DFT results

Formula, System, Theory, "Distance from the F atom to its nearest neighbour, Be (charge +1) [Å]", "Distance from the F atom to its nearest neighbour, Be (charge -1) [Å]"
bromellite (BeO), F interstitial, DFT-HSE06, 1.67, 1.58